Simulation summary

When the decomposition of SiHCl3* to SiHCl2* + Cl* over silicon-terminated TaSi2(10-12) with preadsorbed iodine (6.5 atoms/nm²) (lateral cell area: 1.53 nm²) is calculated with harmonic transition-state theory on RPBE//rev-vdW-DF2 (remark: the surface itself rearranges; an adsorbed state may be short-lived; the layer rearranges into a higher form than its reference, and a lower one may exist; the search may have missed a lower arrangement of the layer; the reactant is unbound in this method, so this means little), the log10 of the forward rate coefficient in s⁻¹ at 200 °C is -29.1, the log10 of the forward rate coefficient in s⁻¹ at 300 °C is -22.0 and the log10 of the forward rate coefficient in s⁻¹ at 400 °C is -17.0.
When the band of the Si-O stretch of OH bonded to Mo and Si (one mode per cell) at the reacting site before the step O-H* + O-MoCl4* → (O)2MoCl3* + HCl (earlier: MoCl5 binds at O-H and loses Cl as HCl) on amorphous SiO2 with 4.1 OH per nm² (1.5 nm² cell) is calculated with rev-vdW-DF2 (remark: such values missed their lab check in r2SCAN+rVV10; one small patch, and a learned potential made the glass; less sure, as it couples to atoms that were held), the harmonic wavenumber is 813 cm^-1.
When a pair made of an interstitial H atom and Zr incorporated on the La sublattice in A-type lanthanum oxide (ground-state configuration in each charge state) is calculated with DFT-HSE06 (remark: not checked against measurements), the hydrostatic strain-induced shift in formation energy for charge state q = 0 at ΔV/V = -1.5% is 26 meV, the hydrostatic strain-induced shift in formation energy for charge state q = 0 at ΔV/V = +1.5% is -53 meV, the change in defect formation energy at -2% biaxial strain in the (001) plane for charge state 0 is -195 meV, the change in defect formation energy at +2% biaxial strain in the (001) plane for charge state 0 is 72 meV, the E_form(ε = -1%) − E_form(ε = 0), uniaxial σ ∥ [100], q = 0, lowest-energy orientation is -34 meV and the E_form(ε = +1%) − E_form(ε = 0), uniaxial σ ∥ [100], q = 0, lowest-energy orientation is -20 meV.
We ran transition-state theory on PBEsol with r2SCAN+rVV10's prefactor on a single zirconium adatom on a bare GaN(10-10) surface (remark: the same calculation in r2SCAN+rVV10 missed its lab check on barriers; the adatom is metastable, as it's lower once it enters or rearranges the surface; assumes that the spin changes freely along the path) and found that its adatom hop rate per path along the second-easiest diffusion direction at 25 °C is 2.1e-53 s⁻¹, its adatom hop rate per path along the second-easiest diffusion direction at 100 °C is 3.5e-40 s⁻¹, its adatom hop rate per path along the second-easiest diffusion direction at 250 °C is 4.1e-25 s⁻¹ and its adatom hop rate per path along the second-easiest diffusion direction at 400 °C is 9.4e-17 s⁻¹.
We ran RPBE//rev-vdW-DF2 on Ru(acac)3* ⟶ Ru(CH3C(O)CHC(CH2)O)(acac)2* + H* over Ru(10-15) at a precoverage of 4.1 CH3 nm⁻² (1.69 nm² cell, acac: acetylacetonate) (remark: the reactant is unbound in this method, so this means little) and found that its energy barrier for the surface reaction from the adsorbed initial state is 1.13 eV.
When H_i at the Si3N4/GaN interface for both polarities of GaN (1.0 Å deep in amorphous Si3N4, from the Ga-face GaN(0001) interface (no. 1), bonded to 1 N (charge +1) or 1 Si (charge -1), EF at the GaN valence-band edge, referred to H2 molecules) is calculated with HISS (remark: one site in one model; the defect moves or rebonds away from this site; not checked against measurements), the defect formation energy in charge state 0 is 1.89 eV and the defect formation energy in charge state -1 is 3.62 eV.
We ran rev-vdW-DF2//r2SCAN+rVV10 on WCl5 on fluorinated wurtzite ZnO(10-10) with 11.9 F/nm² (intact molecule, surface coverage 0.75 nm^-2) (remark: not checked against measurements; partly dissociated, with a bond stretched by over 18%; the surface is metastable, as it has a lower form; at best metastable, as a reacted form is lower in r2SCAN+rVV10; a bond of the surface opens) and found that its adsorption energy E_ads (negative = exothermic) is -1.31 eV.
We ran r2SCAN with semicore states on an O atom (bonded to 3 In at 2.02 to 2.12 Å) in amorphous In-Zn oxide (In:Zn = 2:1) (defect-free, quenched sample 5) (remark: such values missed their lab check; a learned potential made the glass) and found that its ¹⁷O NMR quadrupolar coupling parameter C_Q is 4.66 MHz.
When Mn incorporated on the Ga sublattice in beta-gallium oxide (C2/m, no. 12) (octahedrally coordinated Ga site, +1 charge state, spin with 3 unpaired electrons, without carrier scattering, 1e20 cm⁻³ defects, averaged over crystal directions) is calculated with r2SCAN + T-matrix and Boltzmann transport (remark: this method missed its lab check on dopants that give free carriers; the defect's scattering is probably a little low; leaves out scattering by the defect's spin or reorientation), the phonon thermal conductivity kph at 300 K for a Casimir length of 20 nm is 5.85 W/m·K, the phonon thermal conductivity kph at 300 K for a Casimir length of 100 nm is 9.62 W/m·K and the phonon thermal conductivity kph at 300 K for a Casimir length of 1000 nm is 14.7 W/m·K.
When the reaction HfBr4* + H* → HfBr3* + HBr* on Si-terminated HfSi(210) (axes b < c < a) is calculated with harmonic transition-state theory on r2SCAN+rVV10//rev-vdW-DF2 (remark: the same calculation in rev-vdW-DF2 missed its lab check on barriers; the saddle is only one stage's, and another may be higher; DFT didn't follow the whole path), the log10 of the site-normalized forward rate constant in s⁻¹ at unit coverages, 200 °C is -8.3, the log10 of the site-normalized forward rate constant in s⁻¹ at unit coverages, 300 °C is -4.5, the log10 of the site-normalized forward rate constant in s⁻¹ at unit coverages, 400 °C is -1.8 and the 300 °C reverse rate constant per site at unit coverages, log10(k/s⁻¹) is 7.3.
We ran DFT-HSE06 on an interstitial Zn atom in zinc-blende Si0.5Ge0.5 (F-43m, no. 216) (an ordered alloy, charge +1, spin 1/2, about Td symmetry, nucleus: Si with 4 Ge at 2.40 Å, 9.91 Å from the atom with the most spin, mean of 12 alike) and found that its local spin population from Voronoi analysis is 0.005 electrons and its p-orbital spin population in the atom's PAW sphere is 0.001 electrons.
When an O atom (bonded to 3 In and 1 Zn at 2.09 to 2.18 Å) in amorphous mixed oxide of indium, gallium and zinc in the atomic proportions 3:2:1 (quenched structure 8, no defects) is calculated with LAK on r2SCAN geometries (remark: such values missed their lab check; a learned potential made the glass), the ¹⁷O NMR quadrupolar coupling parameter C_Q is 2.18 MHz.
We ran r2SCAN+rVV10 on Nb_1 on Rh(110) (remark: this method missed its lab check on barriers; the adatom is metastable, as it's lower once it enters or rearranges the surface; the slab's magnetism may be an artefact) and found that its hopping diffusion barrier E_hop along the lowest-barrier direction is 0.256 eV, its adatom migration barrier for hopping in the second most favourable direction is 1.778 eV and its activation energy for adatom exchange with a surface atom is 0.271 eV.
When rutile GeO2 (P42/mnm) with Nb on 6.25% of the Ge sites (2.2×10²¹ cm⁻³) (periodic array of neutral dopants, at the undoped r2SCAN lattice, no spin-orbit coupling) is calculated with TASK on r2SCAN geometries (remark: not checked against measurements), the calculated mean energy of the majority-spin in-gap impurity band above the valence band maximum is 2.81 eV, the calculated bottom of the majority-spin impurity band in the band gap, measured from the valence band maximum is 2.70 eV, the calculated energy above Ev of the top of the majority-spin impurity band in the band gap is 2.88 eV, the occupancy of the majority-spin in-gap impurity band is 100 %, the in-gap IB weight on Nb (majority spin, ↑) is 80 % and the degree of localisation of the majority-spin in-gap impurity band on the atoms neighbouring Nb is 4 %.
We ran HSE06 (partly with r2SCAN force constants) + T-matrix and Boltzmann transport on Mg incorporated on the Hf sublattice in monoclinic hafnium oxide (orientation-averaged, net charge +1 e, 1 unpaired e⁻, free-carrier scattering not included) (remark: the same calculation in r2SCAN missed its lab check on dopants that give free carriers; the defect's scattering is probably a little low; leaves out scattering by the defect's spin or reorientation; the host's anharmonic force constants fit less well than usual) and found that its lattice thermal conductivity at 300 K for a defect concentration of 1 × 10¹⁷ cm⁻³ is 13.0 W/m·K, its lattice thermal conductivity at 300 K for a defect concentration of 1 × 10¹⁸ cm⁻³ is 13.0 W/m·K, its κL at 300 K with 1 × 10¹⁹ defects/cm³ is 12.4 W/m·K, its lattice thermal conductivity at 300 K for a defect concentration of 1 × 10²⁰ cm⁻³ is 9.17 W/m·K and its κL at 300 K with 1 × 10²¹ defects/cm³ is 4.24 W/m·K.
When an O atom (bonded to 3 Ga; 3.14 Å from the defect) at an O vacancy (charge +2; the missing O was bonded to 3 Ga; nearest metals Ga at 2.2 Å, Ga at 2.6 Å, Ga at 2.6 Å, Ga at 3.1 Å and Ga at 3.2 Å) in a-InGaO (In:Ga = 1:2) is calculated with DFT-r2SCAN (remark: such values missed their lab check; a learned potential made the glass; includes a lasting rearrangement of the glass), the ¹⁷O NMR quadrupolar coupling parameter C_Q is 5.33 MHz and the EFG asymmetry parameter η is 0.32.